First-principles data

We ran r²SCAN ΔSCF on r²SCAN+rVV10 geometries on a surface O atom (bonded to H and Si, and to Hf of the adsorbate; level with the adsorbate-free surface's top heavy atom) beside the adsorbed product of the step O-Hf(NEtMe)3* + H2O2 → O-Hf(NEtMe)2(OOH)* + HNEtMe (earlier: Hf(NEtMe)4 binds at O-H and loses NEtMe as HNEtMe) on low-cristobalite SiO₂ (101) facet terminated by single silanols at 4.9/nm² (adsorbate coverage of 0.61 per nm²) (remark: its lab check passed, but had no case like this; the product may have lower forms) and found that its binding energy E_b of the oxygen 1s level with respect to the vacuum level of the surface without adsorbates (calibrated to one measured line) is 539.12 eV, its oxygen 1s core-electron binding energy shift (ΔCEBE) from the same level in the substrate is 1.15 eV, its O 1s core-level shift excluding final-state screening, relative to the same line of the substrate is 0.92 eV and its final-state contribution to the O 1s core-level shift relative to the substrate peak is 0.23 eV.